First-principles data

With MACE-MPA-0 (machine-learned potential), we obtain for Co1 Ga1 Mn2 (No. 99) a G_Hill of 75.82 GPa, a Young's modulus (Voigt–Reuss–Hill average) of 183.7 GPa, an elastic stiffness coefficient c11 of 155.9 GPa, an elastic stiffness coefficient c12 of 66.94 GPa, an elastic stiffness coefficient c13 of 88.05 GPa and an elastic stiffness coefficient c33 of 158.6 GPa.